Calculated properties

| formula | space group | system | measured | method | remark | surface energy [J/m2] |
|---|---|---|---|---|---|---|
| KBiS2 (potassium bismuth sulfide) | #166 | (10-17) face | - | r2SCAN+rVV10 | - | 0.5 |
| Co4GaGe3 (cobalt gallium germanide) | #146 | (01-12) face | - | r²SCAN | - | 1.4 |
| Sc2TiN (scandium titanium nitride) | #71 | (001) face | - | r2SCAN+rVV10 | - | 1.4 |
| Cu6ZnAl3 intermetallic | #11 | (10-4) face | - | r²SCAN | - | 1.4 |
| Zr6FeAl2 | P-62m | (11-21) surface | - | r²SCAN | - | 1.8 |
| Lu17Al6RuO36 (lutetium aluminum ruthenium oxide) | #1 | (101) face | - | r²SCAN | may be polar | 1.7 |
| MoCoP2 (molybdenum cobalt phosphide) | #194 | (10-13) face, ISPIN = 1 | - | GGA-PBEsol | - | 2.0 |
| Ba2Sn3S8 (barium tin sulfide) | #12 | (111) face | - | r²SCAN | - | 0.3 |
| NaAg3HfS4 (sodium silver hafnium sulfide) | #215 | (100) face | - | r²SCAN | - | 0.4 |
| zinc-blende GaP(110) slab | - | - | surface energy 0.94 J/m² ((110) face, fracture energy, fracture experiments) | r2SCAN+rVV10 | - | 1.1 |
| Zr3TaN2 (zirconium tantalum nitride) | #63 | (010) face | - | r²SCAN | - | 2.3 |
| NpAs2 (neptunium arsenide) | #129 | (001) face | - | r2SCAN+rVV10 | - | 1.0 |
| ZnAl4As4Se(0001) slab | #160 | - | - | r2SCAN+rVV10 | may be polar | 1.1 |
| Ca3CuAg2 intermetallic | #62 | (001) face | - | r2SCAN+rVV10 | - | 0.8 |
| CsCl-type ThTe(210) slab | - | - | - | r2SCAN+rVV10 | - | 1.2 |
| Ti3GaC (titanium gallium carbide) | #63 | (021) face | - | r²SCAN | - | 2.4 |